Compound, Space group, Method, Remark, Enthalpy of mixing ΔH_mix from the C2 end members Sn4SSe7 and Si4SSe7 [meV per atom]
ordered Sn0.25Si0.75S0.25Se1.75, "P1, triclinic", GGA-PBEsol, doubtful: it includes the strain energy of another functional's geometry, -0.588
ordered Sn0.75Si0.25S0.25Se1.75, "P1, triclinic", r2SCAN+D3(BJ), doubtful: it includes the strain energy of another functional's geometry, 1.734